First-principles data

| Compound | System | Method | Remark | Result |
|---|---|---|---|---|
| bare Ir(111) slab | surface Ir atom (bonded to 9 Ir, and to Cl and Mo of the adsorbate; 0.1 Å above the adsorbate-free surface's top heavy atom) beside intact adsorbed MoO2Cl2, at a coverage of 0.98/nm² | r2SCAN on r2SCAN+rVV10 geometries | partly dissociated, with a bond stretched by over 18%; at best metastable, as a reacted form is lower | Bader atomic charge q(Ir) in the electronic ground state 0.01 e; final-state Bader charge of Ir, including the core-hole charge -0.14 e |
| individual Ir atom on a free-standing 1H-TaS2 monolayer in which O occupies one S site of the upper S plane | adsorption geometry, approach from the underside | rev-vdW-DF2 | - | q_Bader(Ir) -0.23 e; Ir magnetic moment (Hirshfeld) 0.00 Bohr magnetons; net magnetic moment (spin) 0 Bohr magnetons; d_min(Ir–S) 2.25 Å; d_min(Ir–Ta) 2.66 Å |
| added Ir atom in a-W2N | relaxed from the largest voids, site-averaged | r2SCAN | a learned potential made the glass | Ir Bader charge in the transition state for the lowest-barrier migration hop -0.62 e; V_Bader(Ir) at the lowest-barrier saddle point 19.8 Å³; Ir magmom at the transition state of the easiest hop 0.0 Bohr magnetons; NN distance of Ir (saddle point, lowest-barrier hop) 2.11 Å |
| single Ir adatom on freestanding 1H-MoS2 monolayer with a vertical O_S + O_S substitutional pair | where the adatom comes to rest | r2SCAN+rVV10 | - | q_Bader(Ir) 0.30 e; Ir magnetic moment (Hirshfeld) 0.85 Bohr magnetons; net magnetic moment (spin) 1 Bohr magnetons; d_min(Ir–S) 2.20 Å; d_min(Ir–O) 2.27 Å; d_min(Ir–Mo) 2.63 Å |
| an extra Ir atom in amorphous SiO2 | charge +1, mean over cells' lowest sites | r2SCAN | a learned potential made the glass | q_Bader(Ir) 0.47 e; net magnetic moment (spin) 0.5 Bohr magnetons |
| lone iridium atom on a free-standing one-layer h-BN membrane with a 21.8° pentagon/heptagon tilt grain boundary of the B-B bonded type | adsorption geometry, approach from the underside | r2SCAN+rVV10 | - | q_Bader(Ir) -0.73 e; Ir magnetic moment (Hirshfeld) 0.94 Bohr magnetons; net magnetic moment (spin) 1 Bohr magnetons; d_min(Ir–B) 1.97 Å |
| interstitial Ir in a-SiN:H with 20 at.% H | for q = 0, averaged over cells with only the lowest-energy site of each counted | r2SCAN | the glass is a bond-switching model | q_Bader(Ir) -0.74 e; net magnetic moment (spin) 1 Bohr magnetons |
| one Ir atom on a substrate-free 1T-PtSe2 single layer with an isolated Se vacancy in the upper atomic plane of Se | adsorption geometry, approach from the underside | r2SCAN+rVV10 | - | q_Bader(Ir) 0.05 e; d_min(Ir–Se) 2.43 Å |
| Ir_Mo in a-Mo2C | unweighted average over sites | r2SCAN | a learned potential made the glass | q_Bader(Ir) -0.72 e; Bader volume of Ir 17.5 Å³; local moment on the Ir atom 0.0 Bohr magnetons; shortest interatomic distance from Ir 2.18 Å |